Calculated properties

## BaSrAsBr (R3m)
PET-OMAD-S (machine-learned potential) results
shear modulus (Hill average): 11.67 GPa
Young's modulus (Hill average): 30.26 GPa
elastic constant C11: 44.91 GPa
elastic constant C12: 18.18 GPa
elastic constant C13: 12.19 GPa
elastic constant C33: 47.69 GPa

## SrHg₂In₂ (I4/mmm, tetragonal)
PET-OMAD-S (machine-learned potential) results
formation energy: -0.40 eV/atom

## GaBP₂ (P-4m2, tetragonal), at p = 2 GPa
DFT-LDA results
remark: doubtful: the gap is so narrow that the bands may be crossed or inverted
calculated smallest direct gap: 0.524 eV

## MoRu₂Ni (P-6m2, hexagonal), at p = 3 GPa
GGA-PBEsol results
volume: 13.1 Å³/atom

## Mg₂Pt₂Ga (C2/m, monoclinic)
GGA-PBEsol results
volume: 17.2 Å³/atom

## Mo2Ru3Al (P4/mmm)
HSE06 hybrid DFT results
volume: 13.9 Å³/atom

## YSc₂InN₄ (I-4m2, tetragonal), ε_biax = -1.6% in the (001) plane
GGA-PBEsol results
energy relative to the unstrained cell: 8.060 meV/atom
mean in-plane stress, positive in tension: -6.592 GPa

## In₄AlGaP₄Sb₂ (P1, triclinic)
HSE06 hybrid DFT results
calculated smallest direct gap: 0.880 eV